compound & symmetry & case & theory & calculated E$_{g}$ (direct) [eV] \\
\hline
ZnCdPb$_{4}$O$_{6}$ (zinc cadmium lead oxide) & Cm & - & PBE & 1.715 \\
Sn$_{2}$GeSiO$_{8}$ & Cmmm & under uniaxial strain of +2.4% in the [001] direction & GW (G0W0@PBE) & 2.971 \\
Li$_{2}$TaNbO$_{6}$ (lithium tantalum niobium oxide) & Amm2 & under an applied pressure of 20 GPa & PBE0@PBE & 6.031 \\
SnPbO$_{2}$ (tin lead oxide) & Cm & - & HSE06 & 2.305 \\